DFT results

θ-Ni2Si (P63/mmc), (0001) surface, ending in half a plane of Ni over NiSi by r2SCAN meta-GGA → vacuum work function 4.45 eV; vs experimental value: Ni2Si (Pnma): work function = 4.9 eV
Ca2B6O11 (P21/c, No. 14), (001)-oriented surface, terminated by BO (out of BO2), with B, O (out of BO2), O, BO, BO, CaO2, 2 O, BO, Ca, BO, BO, Ca, BO, 2 O, CaO2, BO, BO, O and BO2 beneath by r2SCAN meta-GGA → filled surface-state level above E_v 0.93 eV, depth of empty surface states below the conduction band minimum 0.20 eV, average surface stress (f_xx + f_yy)/2 (positive in tension) -0.6 N/m
Sr6GaN5 (P63/mcm, No. 193), neutral vacancy on the N sublattice (V_{N}), 6g site at (0.72, 0, 0.25), under N-rich conditions by r2SCAN meta-GGA → E_f 1.28 eV
ordered CuGaTe0.5S1.5 (C2, No. 5), Si at the Ga position (Si_{Ga}) by r²SCAN with HSE06 band edges (remark: further charges may be stable) → zero-phonon line for hole capture in charge state -1 1.54 eV, Franck–Condon shift for hole capture at charge -1 0.43 eV, mean phonon energy E_ph for capture of a hole by the -1 charge state 23 meV, lower-bound estimate of the Huang–Rhys parameter S for hole trapping in charge state -1 18.7, classical hole capture barrier (q = -1) 0.73 eV, vertical emission energy for radiative hole capture by the -1 state 1.12 eV